DFT results

Al5GaPd6 [Immm]
functional: r²SCAN
CIELAB lightness: 74
CIELAB a* (+ red, − green): 33
b* value: 22
metric chroma C*_ab: 40

PdMnLaSi2 [I-4m2]
functional: r²SCAN
CIELAB lightness: 75
CIELAB a* (+ red, − green): -3
b* value: 1
metric chroma C*_ab: 3

MnFeGe [P-62m]
functional: r²SCAN
CIELAB lightness: 80
CIELAB a* (+ red, − green): -1
b* value: 4
metric chroma C*_ab: 5

Zr4Ni2In5 [P2/m]
functional: r²SCAN
CIELAB lightness: 78
CIELAB a* (+ red, − green): 0.00
b* value: 2
metric chroma C*_ab: 2